Calculated properties

methylated amorphous SiO2 with 2.8 Si-CH3/nm² and 1.4 OH/nm² (model of SiOCH), reaction [CHO2]* + Ru(tmm)(CO)3 → [CHO2]Ru(tmm)(CO)2* + CO (Ru(tmm)(CO)3 = tricarbonyl(trimethylenemethane)ruthenium) at a full inhibitor layer of HCOOH (bound by HCOOH + OH* → CHO2* + H2O; 1.4 per nm²), 1.45 nm² surface unit cell; r2SCAN+rVV10 (remark: not checked against measurements; an unconfirmed saddle; one patch of a glass that a learned potential made; the slab may have a lower form); TS energy relative to separated reactants 1.45 eV; reaction barrier from the adsorbed state 1.97 eV
amorphous HfO2 with 6.7 OH/nm², reaction O-H* + Ru(EtCp)2 → O-Ru(EtCp)* + EtCpH (Ru(EtCp)2 = bis(ethylcyclopentadienyl)ruthenium) at a full inhibitor layer of (dimethylamino)trimethylsilane (bound by SiMe3(NMe2) + H* → SiC3H9* + C2H7N; 2.5 per nm²), less one molecule per cell,, 1.19 nm² surface unit cell; r2SCAN+rVV10 (remark: not checked against measurements; from a constrained structure, not a true saddle; one patch of a glass that a learned potential made); TS energy relative to separated reactants 1.36 eV; reaction barrier from the adsorbed state 2.41 eV; increase in TS energy caused by the inhibitor, relative to the uninhibited surface, each at its best site 0.68 eV
amorphous Al2O3 with 7.2 OH/nm², reaction O-[C4H12NSi]* + MoF6 → O-MoF5* + [C4H12NSi]F at a full inhibitor layer of bis(dimethylamino)dimethylsilane (bound by SiMe2(NMe2)2 + H* → SiC4H12N* + C2H7N; 1.8 per nm²), less one molecule per cell,, 1.11 nm² surface unit cell; HSE06-D3(BJ)//r2SCAN+rVV10 (remark: not checked against measurements; from a constrained structure, not a true saddle; one patch of a glass that a learned potential made; the slab has a lower form); TS energy relative to separated reactants 0.06 eV; reaction barrier from the adsorbed state 1.14 eV
bare Ru(0001), reaction Hf(MeCp)2Me(OMe) → C14H19HfO* + H* (by C-H scission; Hf(MeCp)2Me(OMe) = methoxo(methyl)bis(methylcyclopentadienyl)hafnium) at a full inhibitor layer of acetylacetone (enol) (bound by Hacac → C5H7O2* + ½ H2; 2.5 per nm²), 1.57 nm² cell; optB88-vdW//r2SCAN+rVV10 (remark: not checked against measurements); TS energy relative to separated reactants 0.78 eV; reaction barrier from the adsorbed state 1.98 eV; increase in TS energy caused by the inhibitor, relative to the uninhibited surface, each at its best site 2.35 eV; energy of the adsorbed products relative to the separated reactants 0.51 eV
TiN (100), bare, reaction [C5H7O2]* + MoCp2H2 → H* + [C5H7O2]MoH(C5H5)2* (MoCp2H2 = bis(cyclopentadienyl)dihydridomolybdenum) at a full inhibitor layer of acetylacetone (enol) (bound by Hacac → C5H7O2* + ½ H2; 3.4 per nm²), less one molecule per cell,, 1.78 nm² surface unit cell; r2SCAN+rVV10 (remark: not checked against measurements; from a constrained structure, not a true saddle; the constraint may raise the top); TS energy relative to separated reactants 2.45 eV; reaction barrier from the adsorbed state 2.98 eV
amorphous SiOCN with 11% H (modelled as Si40O40N18C10H14), reaction Si-O + NH3 → Si-NH2 + H-O of one molecule with one Si-O bond, mean over 3 typical bonds; r2SCAN+rVV10 (remark: barely checked against measurements; the glass is a bond-switching model; probably about 0.2 eV too low, to judge by coupled cluster on molecules; at some sites the attacked bond doesn't fully break; at some sites the search may have missed a lower form); transition state energy E_TS (referenced to the free gas and pristine glass) 2.16 eV; energy barrier relative to the most stable pre-reaction complex at the bond 2.74 eV
ZrSiO4 (amorphous), reaction Si-O + H2O → Si-OH + H-O of one molecule with one Si-O bond, for cleavage of one typical Si–O bond of length 1.64 Å, Si center bound to 4 O, departing O bound to 1 Si and 2 Zr, angles at O of 113° and 132° to the bond; rev-vdW-DF2 on r2SCAN+rVV10 geometries (remark: barely checked against measurements; a learned potential made the glass; other bonds change too; probably about 0.2 eV too low, to judge by coupled cluster on molecules; the search is unsure in glasses with a metal; the highest of 3 saddles; the H passes by way of another atom; a higher saddle may lie on the way); transition state energy E_TS (referenced to the free gas and pristine glass) 1.26 eV
bare W(110) slab, reaction Mo(CO)6 → Mo(CO)5* + CO* at a full inhibitor layer of butylamine (bound by BuNH2 → C4H10N* + ½ H2; 6.1 per nm²), less one molecule per cell,, 1.48 nm² surface unit cell; r2SCAN+rVV10 (remark: not checked against measurements; the inhibitors move aside, over an unknown barrier; the top may be a constrained point on the way into the layer); TS energy relative to separated reactants 2.36 eV; increase in TS energy caused by the inhibitor, relative to the uninhibited surface, each at its best site 7.96 eV
bare Cu(111), reaction Hf(OtBu)4 → Hf(OtBu)3* + OtBu* (Hf(OtBu)4 = tetrakis(tert-butoxo)hafnium) at a full inhibitor layer of butanethiol (bound by BuSH → C4H9S* + ½ H2; 6.1 per nm²), 1.48 nm² cell; optB88-vdW//r2SCAN+rVV10 (remark: not checked against measurements; a higher saddle may lie on the way; a surface atom is drawn up, over an unknown barrier; an inhibitor lifts off the surface, over an unknown barrier; an unconfirmed saddle; includes a rearrangement of the surface; the inhibitors move aside, over an unknown barrier); TS energy relative to separated reactants 1.25 eV; reaction barrier from the adsorbed state 2.15 eV; increase in TS energy caused by the inhibitor, relative to the uninhibited surface, each at its best site 2.00 eV
phosphosilicate glass (P/Si molar ratio 0.125, simulated as Si32P4O74), reaction P-O + H2O → P-OH + H-O of one molecule with one P-O bond, minimum from a search over such bonds; rev-vdW-DF2 on r2SCAN+rVV10 geometries (remark: barely checked against measurements; the glass is a bond-switching model; probably about 0.2 eV too low, to judge by coupled cluster on molecules; a higher saddle may lie on the way; the H passes by way of another atom); transition state energy E_TS (referenced to the free gas and pristine glass) 0.74 eV
Si2N2O (amorphous), reaction Si-O + H2 → Si-H + H-O of one molecule with one Si-O bond, minimum from a search over such bonds; r2SCAN+rVV10 (remark: barely checked against measurements; a learned potential made the glass; probably about 0.2 eV too low, to judge by coupled cluster on molecules; the attacked bond doesn't fully break); transition state energy E_TS (referenced to the free gas and pristine glass) 1.57 eV
amorphous Ta2O5 with 4.7 OH/nm², reaction [C2H5O]* + Hf(NMe2)4 → NMe2* + [C2H5O]Hf(NMe2)3 (Hf(NMe2)4 = tetrakis(dimethylamido)hafnium) at a full inhibitor layer of ethanol (bound by EtOH + OH* → C2H5O* + H2O; 4.7 per nm²), 1.27 nm² surface unit cell; ωB97M-V//r2SCAN+rVV10 (remark: not checked against measurements; from a constrained structure, not a true saddle; one patch of a glass that a learned potential made; the products lie above the transition state; the slab has a lower form); TS energy relative to separated reactants -0.77 eV
bare Mo(110) slab, reaction Mo(CO)6 → Mo(CO)5* + CO*, 1.12 nm² surface unit cell; r2SCAN+rVV10 (remark: this method missed its lab check on barriers; a higher saddle may lie on the way); TS energy relative to separated reactants -5.31 eV
bare Co(0001), reaction MoO2Cl2 → MoOCl2* + O* at a full inhibitor layer of acetylacetone (enol) (bound by Hacac → C5H7O2* + ½ H2; 2.7 per nm²), 1.47 nm² cell; optB88-vdW//r2SCAN+rVV10 (remark: not checked against measurements; the inhibitors move aside, over an unknown barrier; the top may be a constrained point on the way into the layer); TS energy relative to separated reactants 0.29 eV; increase in TS energy caused by the inhibitor, relative to the uninhibited surface, each at its best site 1.79 eV
amorphous Si3N4 with surface densities of 4.3 NH2 and 4.3 NH per nm², reaction N-H* + HfCp(OMe)3 → N-Hf(C5H5)(OMe)2* + MeOH (HfCp(OMe)3 = (cyclopentadienyl)trimethoxohafnium) at a full inhibitor layer of acetylacetone (enol) (bound by Hacac + NH2* → C5H7O2* + NH3; 3.4 per nm²), less one molecule per cell,, 1.16 nm² surface unit cell; rev-vdW-DF2//r2SCAN+rVV10 (remark: not checked against measurements; its edge-sharing tetrahedra may be unusually reactive; one patch of a glass that a learned potential made; the slab has a lower form); TS energy relative to separated reactants 1.16 eV; reaction barrier from the adsorbed state 1.85 eV; increase in TS energy caused by the inhibitor, relative to the uninhibited surface, each at its best site 1.54 eV; energy of the adsorbed products relative to the separated reactants 0.80 eV; ΔE_r for non-interacting reactants going to non-interacting products 0.98 eV
amorphous SiBCN with 8% H (modelled as Si28B24N54C8H10), reaction Si-N + H2 → Si-H + H-N of one molecule with one Si-N bond, lowest found in a search over such bonds; PBE0-D3(BJ) on r2SCAN+rVV10 geometries (remark: barely checked against measurements; the glass is a bond-switching model; this glass's gap and easiest reactions may be those of defects; probably about 0.2 eV too low, to judge by coupled cluster on molecules; the molecule may have easier ways to react); transition state energy E_TS (referenced to the free gas and pristine glass) 0.71 eV